Computed values

Compound & Symmetry & Theory & Result \\
\hline
Pb2LaBiO6 & P4/mmm & SevenNet-0 (machine-learned potential) & lowest optical phonon at the zone centre (negative if imaginary) -181.0 cm⁻¹ \\
CrAgO₂ & C2/m & PBEsol & largest spin moment on one atom 2.642 μB \\